PBEsol on rescaled r²SCAN geometries run on TaSi2 (P6222), isolated [10-10] nanowire with a diameter of 0.97 nm, made, 42 atoms per repeat, as Ta14Si28, 300 K, current along the wire (remark: not checked against measurements; partly reconstructed from the ideal cut) finished: conductance in the ballistic limit = 3.01 G₀, Sharvin conductance per unit cross section G_Sh/A = 0.321 ×10¹⁵ S/m², specific ballistic conductance (G/A) divided by its bulk value = 0.893, conductivity relative to bulk at the same constant relaxation time = 0.512
r²SCAN run on HfN (Fm-3m), isolated [100] nanowire with a diameter of 1.02 nm, made, 32 atoms per repeat, as Hf16N16, 300 K, current along the wire (remark: not checked against measurements) finished: ballistic conductance G with a rigid -0.2 eV shift of the Fermi level = 9.03 G₀, ballistic conductance G with a rigid -0.1 eV shift of the Fermi level = 8.96 G₀, ballistic conductance G with a rigid +0.1 eV shift of the Fermi level = 10.3 G₀, ballistic conductance G with a rigid +0.2 eV shift of the Fermi level = 11.8 G₀
PBEsol on rescaled r²SCAN geometries run on PdSi (Pnma), isolated [010] nanowire with a diameter of 0.99 nm, made, 18 atoms per repeat, as Pd9Si9, 300 K, current along the wire (remark: not checked against measurements) finished: ballistic conductance G with a rigid -0.2 eV shift of the Fermi level = 5.99 G₀, ballistic conductance G with a rigid -0.1 eV shift of the Fermi level = 5.15 G₀, ballistic conductance G with a rigid +0.1 eV shift of the Fermi level = 3.50 G₀, ballistic conductance G with a rigid +0.2 eV shift of the Fermi level = 5.47 G₀
RPBE on rescaled r²SCAN geometries run on TaN (Fm-3m), isolated [100] nanowire with a diameter of 0.74 nm, made, 18 atoms per repeat, as Ta9N9, 300 K, current along the wire (remark: not checked against measurements) finished: conductance in the ballistic limit = 5.99 G₀, Sharvin conductance per unit cross section G_Sh/A = 1.05 ×10¹⁵ S/m², specific ballistic conductance (G/A) divided by its bulk value = 0.722, conductivity relative to bulk at the same constant relaxation time = 0.579
RPBE on rescaled r²SCAN geometries run on OsSi (Pm-3m), free-standing 0.97 nm diameter [110] nanowire, 24 atoms per repeat, as Os12Si12, 300 K, current along the wire (remark: not checked against measurements) finished: ballistic conductance G with a rigid -0.2 eV shift of the Fermi level = 6.61 G₀, ballistic conductance G with a rigid -0.1 eV shift of the Fermi level = 6.65 G₀, ballistic conductance G with a rigid +0.1 eV shift of the Fermi level = 6.74 G₀, ballistic conductance G with a rigid +0.2 eV shift of the Fermi level = 6.63 G₀
PBEsol + non-self-consistent spin-orbit coupling on rescaled r²SCAN geometries run on Al3Pt2 (P-3m1), isolated [2-1-10] nanowire with a diameter of 0.76 nm, made, 12 atoms per repeat, as Al7Pt5, 300 K, current along the wire (remark: not checked against measurements) finished: ballistic conductance G with a rigid -0.2 eV shift of the Fermi level = 3.35 G₀, ballistic conductance G with a rigid -0.1 eV shift of the Fermi level = 3.12 G₀, ballistic conductance G with a rigid +0.1 eV shift of the Fermi level = 4.07 G₀, ballistic conductance G with a rigid +0.2 eV shift of the Fermi level = 3.50 G₀
RPBE on rescaled r²SCAN geometries run on Ni2Si (Pnma), free-standing 0.47 nm diameter [100] nanowire, 8 atoms per repeat, as Ni5Si3, 300 K, current along the wire (remark: not checked against measurements; functionals differ widely on its moments) finished: conductance in the ballistic limit = 1.55 G₀, Sharvin conductance per unit cross section G_Sh/A = 0.667 ×10¹⁵ S/m², specific ballistic conductance (G/A) divided by its bulk value = 1.01, conductivity relative to bulk at the same constant relaxation time = 0.712, majority-spin ballistic conductance fraction G_maj/(G_maj + G_min) = 46 %
PBEsol on rescaled r²SCAN geometries run on Al3Cu2 (P-3m1), isolated [0001] nanowire with a diameter of 0.86 nm, made, 20 atoms per repeat, as Al12Cu8, 300 K, current along the wire (remark: not checked against measurements; very sensitive to the Fermi level) finished: ballistic conductance G with a rigid -0.2 eV shift of the Fermi level = 4.08 G₀, ballistic conductance G with a rigid -0.1 eV shift of the Fermi level = 4.42 G₀, ballistic conductance G with a rigid +0.1 eV shift of the Fermi level = 1.90 G₀, ballistic conductance G with a rigid +0.2 eV shift of the Fermi level = 3.02 G₀